[r2SCAN+rVV10 with HSE06 band edges] BeCdSn2As4 (space group I-4), As vacancy (remark: further charges may be stable): unpaired-spin count for q = 0 = 1, unpaired-spin count for q = -1 = 0.00
[r2SCAN with HSE06 band edges] β-silicon nitride (space group #176), C_N center, Wyckoff position 2c at (1/3, 2/3, 0.25): unpaired-spin count for q = +1 = 0.00, unpaired-spin count for q = 0 = 1, unpaired-spin count for q = -1 = 0.00
[r2SCAN with HSE06 band edges] ZnPdF6 (space group #148), O_F center (remark: further charges may be stable): unpaired-spin count for q = +1 = 2, unpaired-spin count for q = 0 = 1
[r2SCAN+rVV10 with HSE06 band edges] strontium indium sulfide (space group #70), N_S center, site multiplicity 32, Wyckoff letter h, frac. coords 0.01 0.0 0.16: unpaired-spin count for q = +2 = 1, unpaired-spin count for q = 0 = 1, unpaired-spin count for q = -1 = 0.00
[r2SCAN+rVV10 with HSE06 band edges] CuAlP2Se6 (space group #146), Cl_Se center, 9b site (0.01, 0.35, 0.15): unpaired-spin count for q = +1 = 0.00, unpaired-spin count for q = 0 = 1, unpaired-spin count for q = -1 = 0.00
[r2SCAN+rVV10 with HSE06 band edges] B4 magnesium selenide, Mg_i center (remark: further charges may be stable): unpaired-spin count for q = +2 = 0.00, unpaired-spin count for q = +1 = 1
[r2SCAN with HSE06 band edges] yttrium borohydride (space group #226), Hf_Y center: unpaired-spin count for q = +1 = 0.00, unpaired-spin count for q = 0 = 1
[r2SCAN with HSE06 band edges] SbO2F (space group #9), v_Sb center (remark: further charges may be stable): unpaired-spin count for q = 0 = 1, unpaired-spin count for q = -1 = 0.00, unpaired-spin count for q = -3 = 0.00
[r2SCAN with HSE06 band edges] sulvanite-type copper tantalum sulfide, P_S center (remark: further charges may be stable): unpaired-spin count for q = 0 = 1, unpaired-spin count for q = -1 = 0.00
[r2SCAN with HSE06 band edges] calcium peroxide (space group #15), F_O center: unpaired-spin count for q = +1 = 0.00, unpaired-spin count for q = 0 = 1, unpaired-spin count for q = -1 = 0.00
[r2SCAN with HSE06 band edges] tetragonal silver indium sulfide, In_S center (remark: further charges may be stable): unpaired-spin count for q = +3 = 0.00, unpaired-spin count for q = +2 = 1, unpaired-spin count for q = +1 = 0.00, unpaired-spin count for q = 0 = 1
[r2SCAN with HSE06 band edges] HfAs8O18 (space group #15), N_O center, Wyckoff position 8f (0.05, 0.46, 0.15): unpaired-spin count for q = +1 = 0.00, unpaired-spin count for q = 0 = 1, unpaired-spin count for q = -1 = 0.00